Calculations on VFeB (#51) with DFT (r2SCAN) yield a resistivity × MFP, worst axis of 46.3 ×10⁻¹⁶ Ω m².